Calculated properties

Zn₂SiO₄ (No. 121); DFT-PBEsol; B_0: 108 GPa
CsNaZn2Sb2 (P-3m1); hybrid DFT (HSE06); B_0: 26 GPa
Ag₂RhMg₃ (No. 123); hybrid DFT (HSE06); B_0: 76 GPa
TiWNb₂Si₄ (No. 25); MACE-MPA-0 (machine-learned potential) (remark: doubtful: it relaxed to a cell whose proportions differ from the given one's by over 8%); B_0: 132 GPa
CsGeAs (No. 156); PET-OMat-S (machine-learned potential); B_0: 25 GPa
Sn₈AuCuNi₂ (No. 139); PET-OMat-S (machine-learned potential); B_0: 70 GPa
Zn₂HgCdTe₄ (No. 8); Stillinger-Weber (force field); B_0: 48 GPa
AlAgRuMo₅ (No. 25); PET-OMat-S (machine-learned potential); B_0: 209 GPa